First-principles data

According to r2SCAN+rVV10, triclinic C$_{12}$H$_{32}$Br$_2$CoO$_{10}$ (P$\bar{1}$, triclinic) has a Co 3d orbital occupancy per atom of 7.3, an occupied Co 3d band center relative to the valence band maximum of -1.76 eV, a H 1s orbital occupancy per atom of 0.6, an occupied H 1s band center relative to the valence band maximum of -6.47 eV, a C 2p orbital occupancy per atom of 2.7 and an occupied C 2p band center relative to the valence band maximum of -6.51 eV.
At the r2SCAN+U level, monoclinic BaCoO$_5$Te (C2/c, monoclinic) shows a Ba 5p orbital occupancy per atom of 5.9, an occupied Ba 5p band center relative to the valence band maximum of -10.54 eV, a Co 3d orbital occupancy per atom of 7.2, an occupied Co 3d band center relative to the valence band maximum of -2.71 eV, a Te 5s orbital occupancy per atom of 0.7 and an occupied Te 5s band center relative to the valence band maximum of -10.22 eV.
According to r2SCAN+rVV10, orthorhombic C$_2$H$_3$Cl$_3$ (Pnma, orthorhombic) has a C 2p orbital occupancy per atom of 3.0, a H 1s orbital occupancy per atom of 0.6, an occupied H 1s band center relative to the valence band maximum of -3.71 eV, a Cl 3p orbital occupancy per atom of 5.1 and an occupied Cl 3p band center relative to the valence band maximum of -1.69 eV.
At the r2SCAN+rVV10 level, MnSbS3 (Pnma) shows a Mn 3d orbital occupancy per atom of 5.3, a centroid of the occupied Mn 3d PDOS (E$_F$ = 0) of -3.54 eV, a Sb 5s orbital occupancy per atom of 1.9, a centroid of the occupied Sb 5s PDOS (E$_F$ = 0) of -8.91 eV, a Sb 5p orbital occupancy per atom of 2.4 and a S 3p orbital occupancy per atom of 4.7.
At the r2SCAN+rVV10 level, triclinic C$_{26}$H$_{18}$N$_6$PtS$_4$ (P$\bar{1}$, triclinic) shows a Pt 5d orbital occupancy per atom of 8.6, an occupied Pt 5d band center relative to the valence band maximum of -3.16 eV, a C 2p orbital occupancy per atom of 2.5, an occupied C 2p band center relative to the valence band maximum of -6.27 eV, a N 2p orbital occupancy per atom of 3.2 and an occupied N 2p band center relative to the valence band maximum of -5.29 eV.
According to DFT (r2SCAN), stannite CuGaSe$_4$Zn$_2$ (I$\bar{4}$2m, tetragonal) has a Ga 4p orbital occupancy per atom of 1.7, a Se 4p orbital occupancy per atom of 4.9 and an occupied Se 4p band center relative to the valence band maximum of -3.39 eV.
At the DFT (r2SCAN) level, orthorhombic La$_2$PdPt (Amm2, orthorhombic) shows a La 5d orbital occupancy per atom of 2.1, a centroid of the occupied La 5d PDOS (E$_F$ = 0) of -2.44 eV, a La 4f orbital occupancy per atom of 0.2, a centroid of the occupied La 4f PDOS (E$_F$ = 0) of -2.44 eV, a Pd 4d orbital occupancy per atom of 9.2 and a centroid of the occupied Pd 4d PDOS (E$_F$ = 0) of -3.39 eV.
At the DFT (r2SCAN) level, tetragonal NbTa$_2$Ti (P4/mmm, tetragonal) shows a Ti 3d orbital occupancy per atom of 2.8, a centroid of the occupied Ti 3d PDOS (E$_F$ = 0) of -1.27 eV, a Ta 5d orbital occupancy per atom of 4.0, a centroid of the occupied Ta 5d PDOS (E$_F$ = 0) of -1.61 eV, a Nb 4d orbital occupancy per atom of 4.4 and a centroid of the occupied Nb 4d PDOS (E$_F$ = 0) of -1.69 eV.
At the DFT (r2SCAN) level, monoclinic Ca$_8$CuZn$_2$ (Cm, monoclinic) shows a Cu 3d orbital occupancy per atom of 9.9, a centroid of the occupied Cu 3d PDOS (E$_F$ = 0) of -2.89 eV, a Zn 3d orbital occupancy per atom of 10 and a centroid of the occupied Zn 3d PDOS (E$_F$ = 0) of -7.27 eV.
At the DFT (r2SCAN) level, monoclinic C$_3$Zr$_4$ (C2/m, monoclinic) shows a Zr 4d orbital occupancy per atom of 2.8, a C 2p orbital occupancy per atom of 3.3 and a centroid of the occupied C 2p PDOS (E$_F$ = 0) of -2.93 eV.
At the DFT (r2SCAN) level, orthorhombic AlGa$_3$Hf$_2$ (Cmmm, orthorhombic) shows an Al 3p orbital occupancy per atom of 2.0 and a centroid of the occupied Al 3p PDOS (E$_F$ = 0) of -4.01 eV.
According to DFT (r2SCAN), tetragonal CuIn$_4$Ir (P4/mmm, tetragonal) has an Ir 5d orbital occupancy per atom of 8.2, a centroid of the occupied Ir 5d PDOS (E$_F$ = 0) of -2.34 eV, a Cu 3d orbital occupancy per atom of 9.7, a centroid of the occupied Cu 3d PDOS (E$_F$ = 0) of -3.43 eV, an In 5s orbital occupancy per atom of 1.1 and a centroid of the occupied In 5s PDOS (E$_F$ = 0) of -5.77 eV.
According to r2SCAN+rVV10, Sb2Se (P1) has a Sb 5s orbital occupancy per atom of 1.8, an occupied Sb 5s band center relative to the valence band maximum of -8.67 eV, a Sb 5p orbital occupancy per atom of 3.0, an occupied Sb 5p band center relative to the valence band maximum of -2.92 eV, a Se 4p orbital occupancy per atom of 4.4 and an occupied Se 4p band center relative to the valence band maximum of -2.70 eV.
According to r2SCAN+rVV10, monoclinic CsFe$_4$HC$_{13}$O$_{13}$ (Cc, monoclinic) has a Cs 5p orbital occupancy per atom of 6.0, an occupied Cs 5p band center relative to the valence band maximum of -7.49 eV, a Fe 3d orbital occupancy per atom of 6.9, an occupied Fe 3d band center relative to the valence band maximum of -2.30 eV, a H 1s orbital occupancy per atom of 1.1 and an occupied H 1s band center relative to the valence band maximum of -4.31 eV.
According to DFT (r2SCAN), tetragonal Ge$_2$LaMgNi (P4/nmm, tetragonal) has a Ge 4s orbital occupancy per atom of 1.5, a centroid of the occupied Ge 4s PDOS (E$_F$ = 0) of -8.59 eV, a Ge 4p orbital occupancy per atom of 3.2 and a centroid of the occupied Ge 4p PDOS (E$_F$ = 0) of -2.68 eV.
At the DFT (r2SCAN) level, hexagonal Cr$_4$GaGeN$_2$ (P$\bar{6}$m2, hexagonal) shows a Ge 4s orbital occupancy per atom of 1.4, a centroid of the occupied Ge 4s PDOS (E$_F$ = 0) of -9.39 eV, a Ge 4p orbital occupancy per atom of 2.8, a centroid of the occupied Ge 4p PDOS (E$_F$ = 0) of -4.18 eV, a N 2p orbital occupancy per atom of 4.2 and a centroid of the occupied N 2p PDOS (E$_F$ = 0) of -5.78 eV.
At the r2SCAN+rVV10 level, tetragonal BiFeLa$_2$Y (P4/mmm, tetragonal) shows a La 5d orbital occupancy per atom of 2.5, a centroid of the occupied La 5d PDOS (E$_F$ = 0) of -2.02 eV, a La 4f orbital occupancy per atom of 0.3, a centroid of the occupied La 4f PDOS (E$_F$ = 0) of -1.25 eV, an Y 4d orbital occupancy per atom of 1.8 and a centroid of the occupied Y 4d PDOS (E$_F$ = 0) of -1.96 eV.
According to DFT (r2SCAN), cubic LaMgPt$_4$ (F$\bar{4}$3m, cubic) has a La 5d orbital occupancy per atom of 2.5, a centroid of the occupied La 5d PDOS (E$_F$ = 0) of -3.13 eV, a La 4f orbital occupancy per atom of 0.2, a centroid of the occupied La 4f PDOS (E$_F$ = 0) of -2.33 eV, a Pt 5d orbital occupancy per atom of 9.0 and a centroid of the occupied Pt 5d PDOS (E$_F$ = 0) of -3.30 eV.
At the DFT (r2SCAN) level, trigonal Ba$_5$O$_9$Pt$_2$ (P321, trigonal) shows a Ba 5p orbital occupancy per atom of 5.9, an occupied Ba 5p band center relative to the valence band maximum of -11.63 eV, a Pt 5d orbital occupancy per atom of 7.7, an occupied Pt 5d band center relative to the valence band maximum of -3.76 eV, an O 2p orbital occupancy per atom of 5.1 and an occupied O 2p band center relative to the valence band maximum of -2.63 eV.
At the DFT (r2SCAN) level, monoclinic H$_8$KN$_4$Y (C2/c, monoclinic) shows a K 3p orbital occupancy per atom of 6.0, an occupied K 3p band center relative to the valence band maximum of -12.50 eV, an Y 4d orbital occupancy per atom of 1.2, an occupied Y 4d band center relative to the valence band maximum of -2.17 eV, a N 2p orbital occupancy per atom of 4.4 and an occupied N 2p band center relative to the valence band maximum of -2.62 eV.
According to DFT (r2SCAN), orthorhombic F$_4$Pt (P2$_1$2$_1$2$_1$, orthorhombic) has a Pt 5d orbital occupancy per atom of 7.4, an occupied Pt 5d band center relative to the valence band maximum of -3.53 eV, a F 2p orbital occupancy per atom of 5.5 and an occupied F 2p band center relative to the valence band maximum of -3.77 eV.
According to DFT (r2SCAN), tetragonal AlGaZn (I4mm, tetragonal) has an Al 3p orbital occupancy per atom of 2.3 and a centroid of the occupied Al 3p PDOS (E$_F$ = 0) of -4.68 eV.
According to DFT (r2SCAN), Ti10AuSb5 (I422) has a Sb 5p orbital occupancy per atom of 3.8 and a centroid of the occupied Sb 5p PDOS (E$_F$ = 0) of -3.93 eV.
According to DFT (r2SCAN), tetragonal Cu$_4$Si$_3$Sr$_2$Zn (P$\bar{4}$m2, tetragonal) has a Cu 3d orbital occupancy per atom of 9.7, a centroid of the occupied Cu 3d PDOS (E$_F$ = 0) of -3.46 eV, a Zn 3d orbital occupancy per atom of 10, a centroid of the occupied Zn 3d PDOS (E$_F$ = 0) of -7.61 eV, a Si 3p orbital occupancy per atom of 3.6 and a centroid of the occupied Si 3p PDOS (E$_F$ = 0) of -2.70 eV.
At the DFT (r2SCAN) level, tetragonal Ge$_3$Sc$_5$ (I4/mcm, tetragonal) shows a Sc 3d orbital occupancy per atom of 1.8, a centroid of the occupied Sc 3d PDOS (E$_F$ = 0) of -1.70 eV, a Ge 4s orbital occupancy per atom of 1.4, a centroid of the occupied Ge 4s PDOS (E$_F$ = 0) of -8.75 eV, a Ge 4p orbital occupancy per atom of 3.4 and a centroid of the occupied Ge 4p PDOS (E$_F$ = 0) of -2.62 eV.
According to r2SCAN+rVV10, gibbsite (AlH$_3$O$_3$) has an Al 3p orbital occupancy per atom of 0.7, an occupied Al 3p band center relative to the valence band maximum of -3.81 eV, an O 2p orbital occupancy per atom of 5.1, an occupied O 2p band center relative to the valence band maximum of -2.67 eV, a H 1s orbital occupancy per atom of 0.3 and an occupied H 1s band center relative to the valence band maximum of -5.54 eV.
At the r2SCAN+rVV10 level, monoclinic Ba$_3$Pt$_2$Sb$_4$ (C2/m, monoclinic) shows a Sb 5p orbital occupancy per atom of 4.0 and a centroid of the occupied Sb 5p PDOS (E$_F$ = 0) of -2.86 eV.
According to DFT (r2SCAN), monoclinic La$_3$N$_6$NpSr$_2$ (C2/m, monoclinic) has a La 5d orbital occupancy per atom of 1.5, an occupied La 5d band center relative to the valence band maximum of -2.28 eV, a La 4f orbital occupancy per atom of 0.2, an occupied La 4f band center relative to the valence band maximum of -1.78 eV, a Np 6d orbital occupancy per atom of 1.9 and an occupied Np 6d band center relative to the valence band maximum of -2.61 eV.
According to DFT (r2SCAN), tetragonal Na$_4$S$_4$Sn (P$\bar{4}$2$_1$c, tetragonal) has a Sn 5s orbital occupancy per atom of 1.1, an occupied Sn 5s band center relative to the valence band maximum of -7.67 eV, a Sn 5p orbital occupancy per atom of 2.0, a S 3p orbital occupancy per atom of 5.0 and an occupied S 3p band center relative to the valence band maximum of -1.32 eV.
At the r2SCAN+rVV10 level, rhombohedral AgCoTe$_2$ (R$\bar{3}$m, rhombohedral) shows an Ag 4d orbital occupancy per atom of 9.8, a centroid of the occupied Ag 4d PDOS (E$_F$ = 0) of -4.78 eV, a Co 3d orbital occupancy per atom of 7.9, a centroid of the occupied Co 3d PDOS (E$_F$ = 0) of -2.13 eV, a Te 5s orbital occupancy per atom of 1.8 and a centroid of the occupied Te 5s PDOS (E$_F$ = 0) of -12.14 eV.
According to DFT (r2SCAN), hexagonal As$_2$Hf$_6$Ni (P$\bar{6}$2m, hexagonal) has an As 4p orbital occupancy per atom of 3.7 and a centroid of the occupied As 4p PDOS (E$_F$ = 0) of -4.18 eV.
At the DFT (r2SCAN) level, orthorhombic InSn$_3$Ti$_{12}$ (Pmmm, orthorhombic) shows a Sn 5s orbital occupancy per atom of 1.4, a centroid of the occupied Sn 5s PDOS (E$_F$ = 0) of -8.29 eV, a Sn 5p orbital occupancy per atom of 3.4 and a centroid of the occupied Sn 5p PDOS (E$_F$ = 0) of -3.03 eV.